| crystal | space group | case | method | remark | lowest optical phonon at the zone centre (negative if imaginary) [cm⁻¹] |
|---|---|---|---|---|---|
| NiAgAl5 | R3m | - | PET-OMat-S (machine-learned potential) | - | 54.21 |
| NiTa7 | #139 | - | PET-OMat-S (machine-learned potential) | - | 96.23 |
| Al5InP2As4 | #156 | - | PET-OMAD-S (machine-learned potential) | - | 35.27 |
| GaB3N3As | #156 | - | GFN1-xTB (tight binding) | - | 104.6 |
| Cu4AgCo3 | #25 | - | EAM (force field) | - | 52.49 |
| CO2 | #136 | at p = 4 GPa | SevenNet-l3i5+D3(BJ) (machine-learned potential) | - | 99.86 |
| AlCdNO | #26 | - | MACE-MPA-0 (machine-learned potential) | - | 59.94 |
| Sc2AsSb | #194 | - | GGA-PBEsol | - | 78.87 |
| RhLiCs2F6 | #164 | - | GGA-PBEsol | - | 37.50 |
| TaYGe | #129 | - | MACE-MPA-0 (machine-learned potential) | - | 97.26 |
| KBi2NbO6 | C2/m | - | SevenNet-0 (machine-learned potential) | - | -41.15 |
| Lu2Si2O7 | Fd-3m | - | MACE-MPA-0 (machine-learned potential) | - | 33.13 |
| Pb2GeBr6 | R-3m | - | r2SCAN+rVV10 | - | -64.03 |
| Au4RbFr3 | #47 | - | GGA-PBEsol | - | 11.69 |
| Nb3Hf2Ta3C8 | P2/m | - | r²SCAN | - | 90.56 |
| AuPAs | #198 | - | PET-OMAD-S (machine-learned potential) | - | 65.31 |
| C10H6N4O4 | #69 | at p = 1.5 GPa | PET-MAD-S 1.6+D3(BJ) (machine-learned potential) | - | 96.48 |
| ZnAg2Br2I2 | #1 | - | PET-OMat-S (machine-learned potential) | - | 27.41 |
| Co9Ni2FeN3 | #164 | - | SevenNet-l3i5 (machine-learned potential) | - | -112.3 |
| CuCoMnV | #47 | - | r²SCAN | doubtful | 183.6 |
| C6H4Br2O2Te | #7 | - | rVV10 | - | 18.02 |
| AlCuIrNb | #131 | - | PET-OMat-S (machine-learned potential) | - | -77.52 |
| Li4RhO4 | I4/m | - | SevenNet-l3i5 (machine-learned potential) | - | 205.3 |
| CoIrNb6 | #139 | - | PET-OMat-S (machine-learned potential) | - | 60.70 |